As substituting for Si (next to 2 Pd, 4 Pt and 2 Si) in Pt3PdGeSi3 [Pm] (under +1.5% of biaxial strain in the (100) plane (on the ordered crystal's own axes), 8.33% As) was studied in PBEsol, where its density of states within about 0.4 eV of the Fermi energy equals 0.301 states/eV per atom.

Within LDA, the (11-20) ScGa3C3 surface [P-6m2, hexagonal] (slab thickness = 8.6 Å) is found to have a CBM depth below vacuum of 3.90 eV.

Within PBEsol, Hf3ZrO8 [I-42m, tetragonal] is found to have a lattice constant a of 5.036 Å and a c-axis lattice parameter of 10.29 Å.

Within PBEsol, SiGeCO6 [P2, monoclinic] is found to have a heat of formation of -1.77 eV/atom.

A neutral Ge vacancy (site 6 of 6) in Ge2SeTe [P3m1] (36-atom cell) was studied in r2SCAN, where its maximum atomic displacement in the host lattice equals 0.190 Å.

Within LDA (VWN), the (0 1 0) B27-TiB surface (slab thickness = 9.1 Å) (remark: doubtful: it includes the strain energy of another functional's geometry) is found to have a γ_surf of 3.70 J/m^2.

MgCd2ZnS3O [Pm] was studied in PBE, where its me* equals 0.18 m_e.

the (10-11) CaMg2Sb2 surface [P-3m1, trigonal] (slab thickness = 10.6 Å) was studied in r2SCAN, where its VBM depth below vacuum equals 5.14 eV.

Within MACE-MPA-0 (machine-learned potential), HfZrTi2O8 [P1, triclinic] is found to have a volume of 11.2 Å3/atom.

Within r2SCAN, a neutral Ti vacancy in HfTiC2 [P4/mmm] (32-atom cell) is found to have a density of states within about 0.4 eV of the Fermi energy of 0.251 states/eV per atom.

The Ta_Nb× defect in TaNbC2 [R-3m, rhombohedral] (28-site supercell, all Δμ = 0 relative to the elemental phases) was studied in PBEsol, where its E_form equals -0.11 eV.

the (1 0 1) SrBaH4 surface [P4/mmm, tetragonal] (slab thickness = 10.6 Å) was studied in HSEsol, where its computed bandgap energy equals 2.17 eV.

the (1 0 0) YNi2Ge2 surface [I4/mmm, tetragonal] (slab thickness = 6.1 Å) was studied in LDA, where its workfunction equals 4.21 eV.

Within revPBE+D3(BJ), the V_P× defect (next to 2 Al and 2 Au) in InAuAl2P4 [Pmm2, orthorhombic] (32-site supercell, all Δμ = 0 relative to the elemental phases) (remark: doubtful: it includes the strain energy of another functional's geometry) is found to have an E_form of 1.98 eV.

Within PBEsol, a free-standing 2D crystal of Mo3WSe6Te2 (remark: doubtful) is found to have a VBM depth below vacuum of 4.95 eV.

Hf4S3Se5 [Cm, monoclinic] was studied in optB88-vdW, where its hole effective mass (harmonic mean over directions) equals 0.414 m_e.